r2SCAN+rVV10 gives the etch step *SbH2 + *SbH → *Sb + SbH3(g) (SbH3 forming from SbH2 and a neighbouring SbH; once the site has reacted with 3 HCl) on clean GaSb(110) surface (in-plane cell area of 1.58 nm²) (remark: not checked against measurements; other bonds change too; the initial surface may have a lower form) a ΔE for the reaction giving separated products of 1.76 eV, a reaction energy (to the separated products, at the best site found) of 0.90 eV and a reaction energy to the pre-desorption adsorbed state of 1.14 eV.